DFT results

Compound	Case	Method	Remark	Result
amorphous Al₂O₃ surface at a coverage of 7.2 OH per nm²	C atom (bonded to H, 2 C and Hf; one of 10 alike) of intact adsorbed HfCp2Cl2, adsorbed at a surface density of 0.90 × 10¹⁴ per cm²	HSE06 ΔSCF on r²SCAN+rVV10 geometries	not checked against measurements; one small patch, and a learned potential made the glass; the surface is metastable, as it has a lower form	core-level C 1s binding-energy shift (relative to C bonded to H, 2 C and Hf in gaseous HfCp2Cl2) -0.87 eV
H_fcc/Ru(0001) at θ_H = 1	C atom (in C4H10AlO; bonded to 3 H and Al) of reacted AlMe2(OiPr) (split into C4H10AlO (on Ru) and CH4 (with H from the slab, with no bond to the surface)), adsorbed at a surface density of 0.99 × 10¹⁴ per cm²	r²SCAN ΔSCF on r²SCAN+rVV10 geometries	not checked against measurements; other products may be lower	binding-energy shift of the C 1s photoelectron peak, vacuum-referenced by adding the adsorbate-free surface's work function, relative to C attached to 3 H and one Al in gas-phase Me2AlOiPr -1.30 eV; initial-state part of the C 1s shift (relative to C bonded to 3 H and Al in gaseous AlMe2(OiPr), after adding the adsorbate-free surface's work function) 0.56 eV; final-state (screening) part of the C 1s shift (relative to C bonded to 3 H and Al in gaseous AlMe2(OiPr), after adding the adsorbate-free surface's work function) -1.86 eV